{"compound": "tetragonal Pd7In", "space_group": "I4/mmm", "system": "uniaxial [100] strain of +3%", "method": "GFN1-xTB (tight binding)", "lowest zone-center optical phonon frequency (negative if imaginary) [1/cm]": 71.04}
{"compound": "KLi6AsO6", "space_group": "R-3m", "method": "DFT (PBEsol)", "lowest zone-center optical phonon frequency (negative if imaginary) [1/cm]": 112.4, "relative permittivity εr (electronic contribution, averaged over directions)": 3.296, "mean phonon thermal conductivity κph at a temperature of 300 K [W/m-K]": 9.178, "in-plane (⊥ c) lattice thermal conductivity at 300 K [W/m-K]": 9.199, "κL along the c axis at 300 K [W/m-K]": 9.134, "direction-averaged lattice contribution to the thermal conductivity at 300 K with every element isotopically pure [W/m-K]": 9.311}